First-principles data

β-Si3N4, uniaxial strain ∥ [0001]: -1%; PBEsol; unit cell dimension a: 7.641 Å; lattice constant c: 2.882 Å; ρ_calc: 3.197 g/cc; average nearest-neighbour interatomic distance: 1.733 Å; shortest N–X distance (X in the first shell): 1.733 Å; longest N bond length in the first coordination shell: 1.740 Å [measured: unstrained Si3N4 (P63/m): density 3.21 g/cm³ (ceramic, 298 K, hot-pressed with 1% MgO, buoyancy); unstrained Si3N4 (β, P63/m): a = 7.606, c = 2.909 Å]
Ni2InSb [Pmn21], uniaxial strain ∥ [010]: -0.75%; PBE; unit cell dimension a: 3.795 Å; b: 6.106 Å; lattice constant c: 5.905 Å; ρ_calc: 8.591 g/cc; average nearest-neighbour interatomic distance: 2.569 Å; shortest Ni–X distance (X in the first shell): 2.501 Å
Cr4Ga4Al13 [F-43m]; PBE; unit cell dimension a: 11.09 Å
Bi2TiWO8 [C2]; PBE; unit cell dimension a: 7.118 Å; b: 11.45 Å; lattice constant c: 5.048 Å; ρ_calc: 8.093 g/cc; average nearest-neighbour interatomic distance: 1.948 Å; lattice parameter β (conventional cell): 129.2 deg